SbBr3 (antimony tribromide) (space group No. 148), two-dimensional (2D) nanosheet, 2 layers thick by r2SCAN+D4 → EA 3.86 eV
LaIn2N3 (lanthanum indium nitride) (space group No. 164), neutral In antisite on the La site, 24-atom supercell, elemental reference states by DFT-PBEsol → ΔE_f 3.02 eV
ordered InSe0.5S0.5 (space group No. 8) by PBE+D3(BJ) → calculated energy gap 0.49 eV
WAlN2 (tungsten aluminum nitride) (space group No. 156) by DFT-PBE → DOS near E_F (about ±0.2 eV) 0.667 states/eV per atom, mean magnitude of the group velocity on the Fermi surface 2.434 10⁵ m/s